Q: What does HSE give for MgGa2 (space group I4/mmm)?
A: The density of states within about 0.2 eV of the Fermi level is 0.338 states/eV per atom and the mean Fermi velocity is 12.69 10⁵ m/s.

Q: What does GGA-PBEsol give for ZrMo4 (100) (space group I4/m) (film 14.3 angstroms in thickness)?
A: The density of states within about 0.2 eV of the Fermi level is 0.799 states/eV per atom.

Q: What does r²SCAN give for Hf3ZrIn3 (0001) (space group P63/m) (film 12.5 angstroms in thickness)?
A: The density of states within about 0.2 eV of the Fermi level is 0.822 states/eV per atom.

Q: What does r²SCAN+SOC give for HfTa2NbN4 (space group P3m1)?
A: The density of states within about 0.2 eV of the Fermi level is 0.204 states/eV per atom.

Q: What does DFT-LDA give for a (11-20)-oriented film of MgHfAs2 (around 8 Å in thickness, indices relative to the ordered structure's axes, outermost As exchanged for Bi)?
A: The density of states within about 0.2 eV of the Fermi level is 0.403 states/eV per atom.

Task: estimate the GGA-PBEsol result for Hf2CSb (11-20) (space group P63/mmc) (film 6.8 angstroms in thickness).
Answer: density of states within about 0.2 eV of the Fermi level 0.515 states/eV per atom

Task: estimate the r²SCAN+rVV10 result for TiNiSi2 (space group P4/nmm).
Answer: density of states within about 0.2 eV of the Fermi level 0.681 states/eV per atom

Task: estimate the SG4 result for Sr3In4Ga2 (space group C2/m).
Answer: density of states within about 0.2 eV of the Fermi level 0.408 states/eV per atom

Q: What does AM05 give for Sc2CuGa2 (space group C2/m)?
A: The density of states within about 0.2 eV of the Fermi level is 0.657 states/eV per atom.

Q: What does HSE give for the (100) surface of VZnGa2 (space group I-4m2) (7.3 Å film) (remark: doubtful: the cells may be in different spin or electronic states, so their differences needn't come from the stated change)?
A: The density of states within about 0.2 eV of the Fermi level is 0.403 states/eV per atom.

Q: What does HSE give for V5Mo4 (110) (space group I4/mmm) (film 19.3 angstroms in thickness)?
A: The density of states within about 0.2 eV of the Fermi level is 0.759 states/eV per atom.

Task: estimate the HSE result for TiPt2Cu (space group P4/mmm).
Answer: density of states within about 0.2 eV of the Fermi level 0.274 states/eV per atom and mean Fermi velocity 6.520 10⁵ m/s

Q: What does MS-PBEl give for FeNi2 (space group P-62m)?
A: The density of states within about 0.2 eV of the Fermi level is 0.897 states/eV per atom, the spin polarisation near the Fermi level is -65.87 % and the largest spin moment on one atom is 2.832 μB.

Task: estimate the OFR2 result for ZrVSb (space group I4/mmm).
Answer: density of states within about 0.2 eV of the Fermi level 0.603 states/eV per atom

Q: What does optB88-vdW give for Nb2ZnAl3 (10-10) (space group P63/mmc) (film 13.3 angstroms in thickness)?
A: The density of states within about 0.2 eV of the Fermi level is 0.535 states/eV per atom.

Task: estimate the r²SCAN result for CaZrIr2Al (100) (space group I-4m2) (film 4.2 angstroms in thickness) (remark: doubtful).
Answer: density of states within about 0.2 eV of the Fermi level 0.652 states/eV per atom

Q: What does DFT-LDA give for Rh5Cu (101) (space group P4/mmm) (film 10.4 angstroms in thickness)?
A: The density of states within about 0.2 eV of the Fermi level is 1.478 states/eV per atom.

Q: What does r²SCAN give for TiFeP (10-10) (space group P-62m) (film 5.1 angstroms in thickness)?
A: The density of states within about 0.2 eV of the Fermi level is 0.778 states/eV per atom, the spin polarisation near the Fermi level is -9.96 % and the largest spin moment on one atom is 2.762 μB.

Task: estimate the SCAN+rVV10 result for TiNbV (110) (space group P4/nmm) (film 8.9 angstroms in thickness).
Answer: density of states within about 0.2 eV of the Fermi level 1.412 states/eV per atom

Task: estimate the HSE result for the (11-20) surface of InBiO2 (space group R-3m) (8.4 Å film).
Answer: density of states within about 0.2 eV of the Fermi level 0.221 states/eV per atom

Task: estimate the TASK result for RuFeIr4 (space group Pmmm).
Answer: density of states within about 0.2 eV of the Fermi level 0.871 states/eV per atom, spin polarisation near the Fermi level -5.38 % and largest spin moment on one atom 3.209 μB

Task: estimate the HSE result for Ba2Ag (100) (space group I4/mmm) (film 12.2 angstroms in thickness).
Answer: density of states within about 0.2 eV of the Fermi level 0.796 states/eV per atom

Task: estimate the r²SCAN+D3(BJ)-ATM result for VMoN2 (11-20) (space group P-6m2) (film 5.6 angstroms in thickness).
Answer: density of states within about 0.2 eV of the Fermi level 0.662 states/eV per atom

Task: estimate the r²SCAN result for FeCoPt (space group I4mm).
Answer: density of states within about 0.2 eV of the Fermi level 0.672 states/eV per atom, mean Fermi velocity 4.275 10⁵ m/s, spin polarisation near the Fermi level -58.08 % and largest spin moment on one atom 3.051 μB